Task: estimate the HSE result for Mg$_2$SnO$_4$ (space group Pbam, #55) (temperature: 300).
Answer: lattice thermal conductivity in its best direction at 300 K by the Boltzmann equation in HSE06 12.08 W/(m K), mean lattice thermal conductivity with one isotope of each element at 300 K by the Boltzmann equation in HSE06 9.78 W/(m K), share of the heat-carrying phonons' scattering that is by four-phonon collisions at 300 K by the Boltzmann equation in HSE06 7.8 %, free path beyond which half of the heat is carried at 300 K by the Boltzmann equation in HSE06 22.1 nm, lattice thermal conductivity along a at 300 K by the Boltzmann equation in HSE06 8.46 W/(m K) and lattice thermal conductivity along b at 300 K by the Boltzmann equation in HSE06 8.28 W/(m K)

Q: What does r2SCAN+rVV10 give for K$_3$TlF$_6$ (space group P2$_1$/c, #14)?
A: The density is 4.04 g/cm³, the energy above competing phases is 13 meV/atom and the cohesive energy is 3.72 eV/atom.

Q: What does r²SCAN give for Li$_3$Ti$_5$Co$_3$Ni$_2$Ge$_5$ (space group I$\bar{4}$m2, #119)?
A: The net moment is 0.00 μB per atom.

Task: estimate the HSE06 with spin-orbit coupling where it matters, averaged at 300 K, over all directions result for As2Se3 (space group R-3m) (carriers: holes).
Answer: mean hole mass in HSE06 0.36 mₑ